## C2/c Ta2O5(110) on I4/mmm BaO2(001)
r²SCAN+rVV10 results
separation work: 0.94 J m-2
minimum distance across the interface d_min: 2.06 Å
interfacial dipole: 1.54 eV

## P63/mmc C(0001) on I41/amd HfSiO4(100)
r²SCAN+rVV10 results
remark: this method failed a lab check: work of separation
separation work: 0.33 J m-2

## InGaSb₂(100) [P4̄m2] [zincblende (110)] deposited on Cu₂HgGeS₄(110) [I4̄2m]
r²SCAN+rVV10 results
separation work: 0.87 J m-2
minimum distance across the interface d_min: 2.45 Å
interfacial dipole: -1.15 eV

## FePt(100) [P4/mmm] deposited on LaTaO₄(001) [P2₁/c]
r²SCAN+rVV10 results
remark: this method failed a lab check: work of separation
separation work: 1.22 J m-2

## IrF₃(101̄4) [R3̄c] deposited on Rb₂Te(110) [Fm3̄m]
r²SCAN+rVV10 results
separation work: 1.63 J m-2
minimum distance across the interface d_min: 2.46 Å
interfacial dipole: 3.01 eV

## F-43m CdSe(110) on P42/nmc ZrO2(100)
r²SCAN+rVV10 results
separation work: 0.70 J m-2
minimum distance across the interface d_min: 2.25 Å
interfacial dipole: 1.55 eV

## CoAl(110) on TiO2(101) (rutile structure)
r²SCAN+rVV10 results
remark: this method failed its lab check
ideal work of separation (W_sep): 1.68 J m-2
work of adhesion (lesser of the work of separation and twice the metal surface energy): 1.68 J m-2
contact angle θ: 112 degrees

## Nb₅Se₄(110) [I4/m] deposited on HfO₂(101̄) [P2₁/c]
r²SCAN+rVV10 results
remark: this method failed a lab check: work of separation
separation work: 1.08 J m-2

## Ta(110) [Im3̄m] deposited on LaRh(010) [Cmcm]
r²SCAN+rVV10 results
separation work: 2.78 J m-2
minimum distance across the interface d_min: 2.51 Å
work function difference (film minus the substrate): 2.20 eV

## Pd(100) [Fm3̄m] deposited on Zr₃Te(110) [I4̄]
r²SCAN+rVV10 results
separation work: 5.29 J m-2
minimum distance across the interface d_min: 2.39 Å
work function difference (film minus the substrate): 1.63 eV

## ThOS(001) [P4/nmm] deposited on Co₃O₄(100) [Fd3̄m]
r²SCAN+rVV10 results
separation work: 2.49 J m-2
minimum distance across the interface d_min: 2.21 Å
interfacial dipole: -0.12 eV

## Sb(0001) [R3̄m] deposited on HfZrO₄(001) [P2₁] [ferroelectric hafnia (100)]
r²SCAN+rVV10 results
remark: this method failed a lab check: work of separation
separation work: 0.39 J m-2